derived from HSE06, and from the study of a defect (r2SCAN, against HSE06's band edges) predicts that a substitutional Cr impurity at the Ge site in triclinic Ca3Ge7Si5O27 in P1, #1 has an absolute energy offset of the chromium acceptor level from the closer of the valence and conduction band edges of 2.34 eV.